| formula | space group | method | ΔEST/ES [%] |
|---|---|---|---|
| AuF₃O₉S₃ | P2₁/c | derived from the Bethe-Salpeter equation (on r2SCAN's bands) and from G0W0 with the Bethe-Salpeter equation (from r2SCAN) | 15 |
| F₂O₆S₂Se₄ | P1̄ | derived from the Bethe-Salpeter equation (on r2SCAN's bands) and from G0W0 with the Bethe-Salpeter equation (from r2SCAN) | 43 |